GGA-PBEsol run on Cs2RuI6 [Fm-3m] finished: density of states within about 0.4 eV of the Fermi energy = 0.843 states/eV per atom, spin polarisation near the Fermi level = -42.17 %, largest atomic spin magnetic moment = 1.251 μ_B
BEEF-vdW run on Ta4InGa [C2/m] finished: density of states within about 0.4 eV of the Fermi energy = 0.782 states/eV per atom
GGA-PBEsol run on Hf4AgHgN2 [P-3m1], 2 + 2 superlattice finished: density of states within about 0.4 eV of the Fermi energy = 0.454 states/eV per atom
r²SCAN+SOC run on ordered Zr0.5Ti0.5PtSi2 [#12], 2 + 2 superlattice finished: density of states within about 0.4 eV of the Fermi energy = 0.279 states/eV per atom
HSE06 hybrid DFT run on SnAlAu [#59], 2 + 2 superlattice finished: density of states within about 0.4 eV of the Fermi energy = 0.251 states/eV per atom
DFT-LDA run on Ti4GeBCP [#156], 1 + 1 superlattice finished: density of states within about 0.4 eV of the Fermi energy = 0.496 states/eV per atom
optB88-vdW run on Ru2Mn2ScLuSi4 [#21] finished: density of states within about 0.4 eV of the Fermi energy = 0.532 states/eV per atom, spin polarisation near the Fermi level = -10.45 %, largest atomic spin magnetic moment = 2.519 μ_B
v2-sregTM run on Ga2HgNi3 [#123] finished: density of states within about 0.4 eV of the Fermi energy = 0.488 states/eV per atom
GGA-PBEsol run on Pd2MnGe [#63] finished: density of states within about 0.4 eV of the Fermi energy = 0.455 states/eV per atom, spin polarisation near the Fermi level = -20.37 %, largest atomic spin magnetic moment = 3.806 μ_B
GGA-PBEsol run on Pd3Ni3V2 [#47], 1 + 1 superlattice finished: density of states within about 0.4 eV of the Fermi energy = 0.916 states/eV per atom, spin polarisation near the Fermi level = 5.58 %, largest atomic spin magnetic moment = 0.301 μ_B
r2SCAN meta-GGA run on CdBa2 [#139] finished: density of states within about 0.4 eV of the Fermi energy = 0.962 states/eV per atom
r2SCAN meta-GGA run on ordered Zr0.5Ti0.5Ir3 [#166], 2 + 2 superlattice finished: density of states within about 0.4 eV of the Fermi energy = 0.699 states/eV per atom
TPSS run on ordered Ta1.5Nb1.5Pt [#155], 1 + 1 superlattice finished: density of states within about 0.4 eV of the Fermi energy = 1.024 states/eV per atom
PBEsol+SOC run on AuAgCe2Ge2 [#156], 1 + 1 superlattice finished: density of states within about 0.4 eV of the Fermi energy = 2.567 states/eV per atom, largest atomic spin magnetic moment = 0.782 μ_B, maximum absolute local orbital moment = 0.604 μ_B
r²SCAN+rVV10 run on SnPb3O [#221] finished: density of states within about 0.4 eV of the Fermi energy = 0.288 states/eV per atom
GGA-PBEsol run on cubic Laves phase Al2La finished: density of states within about 0.4 eV of the Fermi energy = 0.595 states/eV per atom, VRH shear modulus G = 48.64 GPa, VRH-averaged elastic modulus E = 119.0 GPa, elastic stiffness constant C11 = 146.6 GPa, elastic stiffness constant C12 = 34.38 GPa, elastic stiffness constant C44 = 44.22 GPa [experiment: C11 144 GPa]
BEEF-vdW run on TaZrSiGe3 [#25], 2 + 2 superlattice finished: density of states within about 0.4 eV of the Fermi energy = 0.527 states/eV per atom
GGA-PBEsol run on Al3Co2Mo [#123] finished: density of states within about 0.4 eV of the Fermi energy = 0.687 states/eV per atom
r2SCAN meta-GGA run on Ga2Al2CoFe2 [#35], 2 + 2 superlattice (remark: doubtful: the average over energy may be far from the value at the Fermi level itself, and can even change the other way) finished: density of states within about 0.4 eV of the Fermi energy = 0.596 states/eV per atom
GGA-PBEsol run on Ni4Ir [#87] finished: density of states within about 0.4 eV of the Fermi energy = 1.664 states/eV per atom, spin polarisation near the Fermi level = -8.20 %, largest atomic spin magnetic moment = 0.264 μ_B
DFT-LDA run on YCaSeS [#123], 1 + 1 superlattice finished: density of states within about 0.4 eV of the Fermi energy = 0.313 states/eV per atom
GGA-PBEsol run on GaAlCuCo2Ti [#25], 1 + 1 superlattice finished: density of states within about 0.4 eV of the Fermi energy = 0.580 states/eV per atom
r2SCAN meta-GGA run on InHf2C [#166] finished: density of states within about 0.4 eV of the Fermi energy = 0.245 states/eV per atom
GGA-PBEsol run on monoclinic CoGe [C2/m] finished: density of states within about 0.4 eV of the Fermi energy = 0.681 states/eV per atom